r2SCAN+rVV10 predicts that the reaction Hf(NMe2)4 → C8H23HfN4* + H* (by C-H scission; Hf(NMe2)4 = tetrakis(dimethylamido)hafnium) at a full inhibitor layer of 1-hexene (bound by BuCHCH2 → C6H11* + ½ H2; 3.4 per nm²) on bare W(110) slab (1.48 nm² cell) (remark: not checked against measurements; the inhibitors move aside, over an unknown barrier) has a transition-state energy (relative to the separated reactants) of 0.73 eV, an activation barrier (from the adsorbed state) of 1.61 eV, a shift of the transition-state energy by the inhibitor (inhibited less uninhibited surface, each at its best site) of 4.35 eV and a reaction energy (from the separated reactants to the adsorbed products) of -0.15 eV. transition-state theory on rev-vdW-DF2//r2SCAN+rVV10 predicts that the reaction O-[C6H12BO2]* + HfCl4 → O-HfCl3* + [C6H12BO2]Cl at a full inhibitor layer of pinacolborane (bound by HBpin + H* → BC6H12O2* + H2; 3.3 per nm²), less one molecule per cell, on a-HfO2 with a surface OH coverage of 6.7 per nm² (1.19 nm² cell, gas at 10 Pa) (remark: not checked against measurements; one patch of a glass that a learned potential made; with estimated vibrations) has a log10 of the net rate per site in s⁻¹, ignoring competing reactions (150 °C) of -9.9, a log10 of the net rate per site in s⁻¹, ignoring competing reactions (250 °C) of -8.2 and a log10 of the net rate per site in s⁻¹, ignoring competing reactions (350 °C) of -6.9. transition-state theory on ωB97M-V//r2SCAN+rVV10 predicts that H2 adsorbed on a full inhibitor layer of dichlorodimethylsilane (bound by SiMe2Cl2 + H* → SiC2H6Cl* + HCl; 2.8 per nm²) on a-SiO2 with a surface OH coverage of 4.1 per nm² (1.45 nm² cell) (remark: r2SCAN+rVV10 missed its lab check on layers' densities and losses; one patch of a glass that a learned potential made; the slab has a lower form) has a log10 of the rate constant of molecular desorption in s⁻¹ (150 °C) of 12.7, a log10 of the rate constant of molecular desorption in s⁻¹ (250 °C) of 12.7, a log10 of the rate constant of molecular desorption in s⁻¹ (350 °C) of 12.7 and a log10 of the rate constant of molecular desorption in s⁻¹ (450 °C) of 12.6. transition-state theory on r2SCAN+rVV10 predicts that the reaction Ru(EtCp)2 → C14H17Ru* + H* (by C-H scission, on the surface's metal atoms; Ru(EtCp)2 = bis(ethylcyclopentadienyl)ruthenium) at a full inhibitor layer of (dimethylamino)dimethyl(octyl)silane (bound by SiMe2(nOct)(NMe2) → SiC12H28N* + ½ H2; 1.1 per nm²), less one molecule per cell, on bare TiN(100) (1.78 nm² cell, gas at 10 Pa) (remark: not checked against measurements; assumes that the H is carried off; its electronic state is in doubt; with estimated vibrations) has a log10 of the net rate per site in s⁻¹, ignoring competing reactions (150 °C) of -3.4, a log10 of the net rate per site in s⁻¹, ignoring competing reactions (250 °C) of -2.7 and a log10 of the net rate per site in s⁻¹, ignoring competing reactions (350 °C) of -2.4. transition-state theory on rev-vdW-DF2//r2SCAN+rVV10 gives the reaction Ru(tmm)(CO)3 → Ru(tmm)(CO)2* + CO* (Ru(tmm)(CO)3 = tricarbonyl(trimethylenemethane)ruthenium) at a full inhibitor layer of aniline (bound by aniline → C6H6N* + ½ H2; 5.4 per nm²), less one molecule per cell, on bare Cu(111) slab (1.48 nm² cell, gas at 10 Pa) (remark: not checked against measurements; a surface atom is drawn up, over an unknown barrier; from a constrained structure, not a true saddle; the final products' energy is unknown; with estimated vibrations) a log10 of the net rate per site in s⁻¹, ignoring competing reactions (150 °C) of -34.2, a log10 of the net rate per site in s⁻¹, ignoring competing reactions (250 °C) of -27.9 and a log10 of the net rate per site in s⁻¹, ignoring competing reactions (350 °C) of -23.6.